Simulation summary

Crystal  Symmetry  Functional  Shear modulus [GPa]  Elastic modulus [GPa]  Poisson's ratio  Calculated density [g/cm^3]  Bulk modulus of elasticity [GPa]  Universal anisotropy  expt.
Hf2S3  Cc  DFT-r2SCAN  56.0  139  0.24  7.55  89.4  0.10  -
NbTaSi₂As₂  P4mm  DFT-r2SCAN  106  262  0.23  8.23  164  0.21  -
Ru₃Zr₃Ge₂B  P-62m  DFT-r2SCAN  112  282  0.26  8.79  196  0.26  -
Zr4CON2  P2/m  DFT-r2SCAN  141  353  0.25  7.08  236  0.27  -
platinum trifluoride  R-3  DFT-r2SCAN  17.5  46.2  0.32  7.83  41.6  3.9  -
calcium cobalt boride (CaCo₁₂B₆)  R-3m  DFT-r2SCAN  111  281  0.27  7.22  206  0.19  -
Mg-Rh-Al-Sn compound Mg₂Rh₄AlSn  P4/mmm  DFT-r2SCAN  96.7  244  0.26  8.59  170  0.03  -
barium strontium sulfide (BaSr₂S₃)  Immm  r2SCAN+rVV10  31.9  79.2  0.24  3.89  51.2  0.69  -
In₄CdAs₄Se  R3m  r2SCAN+rVV10  25.4  66.5  0.31  5.60  58.6  0.79  -
BaY2In3  P4/mmm  DFT-r2SCAN  23.1  59.2  0.28  6.08  45.7  2.5  -
Ca-Ni-Cu-Sn compound Ca₂NiCuSn₄  Amm2  DFT-r2SCAN  25.8  68.1  0.32  6.01  61.0  1.1  -
InPS₄  P2₁/c  r2SCAN+rVV10  9.7  24.1  0.25  3.12  15.7  2.2  InPS4 (tetragonal, I-4): density = 3.177 g/cm³ (calculated from X-ray cell)
Sc-Mg-Zn compound ScMg₄Zn₇  P3m1  DFT-r2SCAN  34.6  89.2  0.29  4.91  70.2  0.20  -
Pu-Al compound PuAl₄  Imma  DFT-r2SCAN  59.3  142  0.20  6.22  77.5  0.20  density = 6.117 g/cm³ (X-ray density)
Pd-Zn compound Pd₃Zn₅  Cmmm  DFT-r2SCAN  44.2  120  0.36  9.58  141  0.96  -
cesium platinum selenide (CsPt₂Se₃)  R-3m  r2SCAN+rVV10  16.3  41.9  0.29  7.55  28.9  1.6  -